We ran r2SCAN on La₄IrPtAu₂ (space group P2/m, No. 10) and found that its density of states at the Fermi level with spin-orbit coupling is 0.55 per eV per atom.